Compound	Symmetry	Functional	Calculated band gap [eV]	measured
GaBeSiN₃	P2₁	HSE06	5.8	-
WAlO₄	C2/m	HSE06	2.4	-
TcSi₂₃O₄₇F	P1	HSE06	3.3	-
Hf2CI2	P-3c1	HSE06	0.0	-
AlZnHgCuTe₄	I-4	HSE06 with spin-orbit coupling	1.3	-
Co8TiSe18	R-3m	r2SCAN+rVV10	0.0	-
wurtzite MgSe	-	HSE06	3.7	MgSe (zinc blende, F-43m): band gap 4.05 eV (300 K)
ZnBa₂O₃	C2/c	HSE06	4.4	-